Compound	Symmetry	Case	Method	Calculated Eg [eV]
TiMnIrPt	Pmmm	on the lattice of TiMnCoPt	HSE06 hybrid DFT	0.00
L12-ordered Cu₃Ag	-	-	HSE06 hybrid DFT	0.00